DFT results

YSb (P6_3/mmc)
functional: r2SCAN+rVV10
lowest plasma frequency ωp along any direction: 1.42 eV
maximum plasma frequency over all directions: 1.89 eV
√⟨v_F²⟩: 5.52 10⁵ m/s
ρλ: 94.2 10⁻¹⁶ Ω m²
best-axis ρλ product: 82.0 10⁻¹⁶ Ω m²
(ρλ)_max (worst axis): 134.3 10⁻¹⁶ Ω m²

La3Pt4Ge4 (Immm)
functional: r²SCAN
lowest plasma frequency ωp along any direction: 3.02 eV
maximum plasma frequency over all directions: 3.97 eV
√⟨v_F²⟩: 4.21 10⁵ m/s
ρλ: 17.8 10⁻¹⁶ Ω m²
best-axis ρλ product: 13.6 10⁻¹⁶ Ω m²
(ρλ)_max (worst axis): 26.3 10⁻¹⁶ Ω m²

Y2Bi (I4/mmm)
functional: r²SCAN
lowest plasma frequency ωp along any direction: 2.06 eV
maximum plasma frequency over all directions: 3.10 eV
√⟨v_F²⟩: 3.36 10⁵ m/s
ρλ: 22.9 10⁻¹⁶ Ω m²
best-axis ρλ product: 19.3 10⁻¹⁶ Ω m²
(ρλ)_max (worst axis): 36.2 10⁻¹⁶ Ω m²

LaY2Ge6 (P-4m2)
functional: r²SCAN
lowest plasma frequency ωp along any direction: 2.21 eV
maximum plasma frequency over all directions: 4.61 eV
√⟨v_F²⟩: 5.90 10⁵ m/s
ρλ: 20.4 10⁻¹⁶ Ω m²
best-axis ρλ product: 15.8 10⁻¹⁶ Ω m²
(ρλ)_max (worst axis): 49.0 10⁻¹⁶ Ω m²

Sc4Ta3N5 (P-3m1)
functional: r²SCAN
lowest plasma frequency ωp along any direction: 1.76 eV
maximum plasma frequency over all directions: 3.12 eV
√⟨v_F²⟩: 4.21 10⁵ m/s
ρλ: 29.5 10⁻¹⁶ Ω m²
best-axis ρλ product: 22.7 10⁻¹⁶ Ω m²
(ρλ)_max (worst axis): 73.2 10⁻¹⁶ Ω m²

Zr2Fe3Be (P63/mmc)
functional: r²SCAN
lowest plasma frequency ωp along any direction: 1.59 eV
maximum plasma frequency over all directions: 1.63 eV
√⟨v_F²⟩: 2.80 10⁵ m/s
ρλ: 57.5 10⁻¹⁶ Ω m²
best-axis ρλ product: 53.3 10⁻¹⁶ Ω m²
(ρλ)_max (worst axis): 59.8 10⁻¹⁶ Ω m²

CaFe2AsN (Cmcm)
functional: GGA-PBEsol
lowest plasma frequency ωp along any direction: 2.42 eV
maximum plasma frequency over all directions: 3.30 eV
√⟨v_F²⟩: 2.74 10⁵ m/s
ρλ: 15.6 10⁻¹⁶ Ω m²
best-axis ρλ product: 12.9 10⁻¹⁶ Ω m²
(ρλ)_max (worst axis): 23.2 10⁻¹⁶ Ω m²

LiCo4Se4 (Pmm2)
functional: r²SCAN
lowest plasma frequency ωp along any direction: 0.32 eV
maximum plasma frequency over all directions: 1.77 eV
√⟨v_F²⟩: 1.42 10⁵ m/s
ρλ: 63.6 10⁻¹⁶ Ω m²
best-axis ρλ product: 23.1 10⁻¹⁶ Ω m²
(ρλ)_max (worst axis): 619.1 10⁻¹⁶ Ω m²